DFT results

Within DFT-PBE, the (10-10) surface of CoAl in P63/mmc (4.6 Å film) (remark: doubtful: the cells may differ in a second way, such as a distortion that only some of them made, so their differences needn't come from the stated change) is found to have a DOS near E_F (about ±0.4 eV) of 0.936 states/eV per atom, a near-E_F spin polarization of -22.23 % and a highest spin magnetic moment among all atomic sites of 0.580 μ_B.
A neutral Co-on-Nb antisite in L12 NbCo3 in Pm-3m (32-atom cell) was studied in PW91 (remark: doubtful), where its DOS near E_F (about ±0.4 eV) equals 1.213 states/eV per atom and its near-E_F spin polarization equals -3.32 %.